First-principles data

Cu1 In1 Mg2 S4 (I-42m, No. 121) by r²SCAN-L => formation energy from the elements -1.10 eV/atom
Mo1 Nb5 (Cmmm, No. 65) by MACE-MPA-0 (machine-learned potential) => formation energy from the elements -0.04 eV/atom